First-principles data

crystal  space group  functional  isotropic aggregate VS [km s⁻¹]  θD^el [K]
Ag6Co2Ti5Zr3  I4mm  MACE-MPA-0 (machine-learned potential)  1.969  255.6
Ga2Mg3N8P2Zn  P1  PET-OMAD-S+D3(BJ) (machine-learned potential)  4.439  668.9
AlNi3Pd3Pt  C2/c  EAM (force field)  2.130  299.3
Ti15In6Bi2As  Fmmm  PET-OMAD-S (machine-learned potential)  2.379  304.0
Au2CuNi8  C2/m  PET-OMat-S (machine-learned potential)  2.333  339.2
HfNiSi2Ti  Pmc2_1  r²SCAN  3.682  497.2
Ti4Pd3Pt  Fmm2  EAM (force field)  1.982  261.9
B2Ca2Ru4SiSn3  I4mm  PET-OMat-S (machine-learned potential)  2.967  376.0
Y6PdPtAg4  I4/mmm  MACE-MPA-0 (machine-learned potential)  2.006  233.6
Al3La4O12Y  P-1  MACE-MPA-0 (machine-learned potential)  3.673  527.7
Al6S2OSe6  Imm2  MACE-MPA-0 (machine-learned potential)  2.598  295.1
AgScZn4  P6_3mc  PET-OMat-S (machine-learned potential)  1.825  241.0
Cd2Cu4Se4SnTe4Ti  Amm2  PET-OMat-S (machine-learned potential)  1.700  189.0
Cd6Hg3Se2Te8Zn  Pm  Stillinger-Weber (force field)  1.733  181.8
Ca2O12Pd2SeTe  C2  SevenNet-l3i5 (machine-learned potential)  2.964  416.4
HfTa2TiSi2  Pmc21  r²SCAN  3.484  451.3
Ga4MoVZr  I-4m2  HSE  3.498  462.3
Hf2MoSi4Ti3  Pm  PET-OMat-S (machine-learned potential)  3.749  489.7
Al2As2Ga2PSb  Pm  r²SCAN  3.182  366.3
AsNPt  P2_13  PET-OMAD-S (machine-learned potential)  3.031  424.7
AsPt10SbSc2  I4/mmm  MACE-MPA-0 (machine-learned potential)  1.957  253.8
Br6KRb5  Cm  PET-OMAD-S+D3(BJ) (machine-learned potential)  1.368  137.2
Cd3PbSSe3  Cm  PET-MAD-S 1.6 (machine-learned potential)  1.364  148.9
Cu3La4Pt  Pmm2  GGA-PBEsol  1.279  149.3
AsBa2SbY2  Cmcm  MACE-MPA-0 (machine-learned potential)  1.809  183.9
Al6HfSc3Zn2  R3m  PET-OMAD-S (machine-learned potential)  3.685  470.6
Ac2As3Li6P  Cm  r²SCAN  2.770  334.2
Cu2Fe4Hf3Zr  P1  PET-OMat-S (machine-learned potential)  2.048  276.0
Al4As4GaInP2  C2/m  MACE-MPA-0 (machine-learned potential)  2.791  350.7
Ag8Al8Ca3Sr  I4mm  PET-MAD-S 1.6 (machine-learned potential)  1.930  234.4
BrCsF2Sn  Cm  GGA-PBEsol  0.987  106.3
BiGa2Ir4Nb4Sb  I-4  PBE0  2.635  329.0